Simulation summary

## Fe4IrPd3 [P4/mmm]
DFT-PBEsol results
N(E) within ~0.2 eV of E_F: 0.841 states/eV per atom
spin polarisation of the electronic states near the Fermi level: -14.09 %
maximum site-projected spin moment: 2.947 Bohr magnetons